Simulation summary

We ran BLYP on D022 VNi3 (space group I4/mmm) and found that its E_form is -0.24 eV atom⁻¹.
When Hg1 Se1 Te3 Zn3 (space group #25) ([100], [010] shear strain component = +1.12%) is calculated with TASK, the calculated minimum direct band gap is 1.443 eV.
We ran PBEsol on K1 Li1 Se1 (space group #129) (at p = 4.5 GPa) and found that its relative volume change is -12.04 %.
We ran r2SCAN+rVV10 on CoPdGe4 (space group R-3m) (-2% biaxial strain in the (0001) plane) and found that its cell volume per atom is 16.1 Å3/atom.
When Al8 As1 P7 (space group #156) is calculated with PBEsol, the conduction-band effective mass is 0.33 mₑ.
When CdSnGeO2Br2 (space group Cm) is calculated with rVV10, the cell volume per atom is 22.3 Å3/atom.
We ran HSE06+D3 on gamma-H4NBr (space group #129) (+1.5% [100] uniaxial strain, lateral dimensions fixed) (remark: without LO-TO splitting) and found that its highest phonon wavenumber at q = 0 (without LO–TO splitting) is 3297 1/cm. As measured, unstrained H4NBr (phase II, disordered cubic (CsCl type), P-43m) has a highest zone-centre phonon of 3135 cm⁻¹ (single crystal, 300 K, F2 N-H stretch (nu3), highest Raman-active fundamental, Raman scattering).
We ran PBEsol+D3(BJ) on Au1 In4 (space group #68) (remark: doubtful: it includes the strain energy of another functional's geometry) and found that its E_form is -0.07 eV atom⁻¹.